Simulation summary

We ran HSEsol on CdZn2Te3 (100) in Cmc2_1 (19.7 Å thin film) and found that its E_vac − E_VBM is 5.78 eV.
When Nb2Pt3S2Se8 in C2/m is calculated with r2SCAN+D3(BJ), the formation energy is -0.63 eV per atom.
When Ba4TeSe3S4 in Cm is calculated with r2SCAN+D3(BJ), the volume per atom is 31.1 A^3/atom.
When Al substituting for Zn (next to 4 Te) in Zn3STe2 in C222 (1 in 12) is calculated with DFT (r2SCAN), the substitution energy is 1.04 eV.
When CaSiN2 in I-42d is calculated with DFT (PBEsol), the bulk modulus is 143 GPa.
We ran DFT (PBEsol) on a neutral Ru vacancy (site 2 of 2) in Ru3CoRh2Al6 in Cmmm (pure-element reservoirs, 36-atom supercell) (remark: doubtful) and found that its ΔEf is 1.86 eV.
When a neutral Te interstitial in Pt2Te3 in R-3c (30-atom cell, Te-rich) is calculated with PET-OMat-S (machine-learned potential), the ΔEf is 2.02 eV.
We ran DFT (PBEsol) on the (100) surface of K2MnI5 in I4mm (8.3 Å film) and found that its largest atomic spin magnetic moment is 3.768 μ_B.
When Ti4SnC2P (11-20) in P-6m2 (4.7 Å thin film) is calculated with DFT (PBEsol), the work function φ is 3.88 eV.
We ran DFT (r2SCAN) on the (100) surface of Hf2Ni2Au in P4/mbm (6.9 Å film) and found that its average nearest-neighbor distance ⟨dNN⟩ is 2.542 Å, its extent of the slab's atomic coordinates along the surface normal is 5.434 Å and its separation of the closest pair of atoms is 2.453 Å.
We ran hybrid DFT (HSE06) on K2MnI6 in Fm-3m and found that its calculated bandgap energy is 0.00 eV.
When CaFeNiAs2 in I-4m2 is calculated with DFT (LDA) (remark: not the ground state; doubtful: it includes the strain energy of another functional's geometry), the formation energy is -0.64 eV per atom.
When a freestanding sheet of MnCoNiSe3 in P2_1/m (2 layers thick) is calculated with SOGGA (remark: doubtful), the work function φ is 4.77 eV.
We ran hybrid DFT (HSE06) on Ga3Al2N2Sb3 in Cm and found that its density of states N(E) averaged over approximately EF ± 0.2 eV is 0.065 states/eV per atom.
When LaAuZnAs2 in P3m1 is calculated with DFT (PBEsol), the volume per atom is 22.0 A^3/atom.
We ran DFT (r2SCAN) on substitutional Zn on the Ag site (6-fold site) in AgTeO3 in P2_1/m (1 of 8 replaced) and found that its a is 5.518 Å, its lattice parameter b is 7.489 Å, its length of lattice vector c is 6.842 Å, its average nearest-neighbor distance at the 6-coordinate dopant site is 2.380 Å and its ΔV_atom/V_atom is -0.335 %.